Q: What does r2SCAN+rVV10 give for monolayer PtS2 on a polar monolayer of α-In2Se3-type Ga2Te3 (2×2 on √3×√3 cells, rotated by 30°, the polar layer strained to fit, the polar layer's dipole away from PtS2, which lies on its sixfold side) (remark: not checked against measurements)?
A: The valence band maximum relative to the vacuum above (at 0.47 of the way from Γ to K in the supercell's folded zone) is -5.510 eV, the VBM weight on layer 1 from the bottom is 100 %, the VBM weight on layer 2 from the bottom is 0.00 %, the EC − E_vac,top at M (supercell folded Brillouin zone) is -5.165 eV, the CBM weight on layer 1 from the bottom is 91 % and the CBM weight on layer 2 from the bottom is 9 %.

Q: What does optB86b-vdW give for a bilayer of boron phosphide on WSSe (Se-W-S from the bottom) in AbA Cb stacking (sites lettered from the bottom, anions in capitals, strained to a common lattice) (remark: not checked against measurements)?
A: The Ev vs. top-surface vacuum level is -5.333 eV and the E_CBM w.r.t. the vacuum above the top surface is -4.397 eV.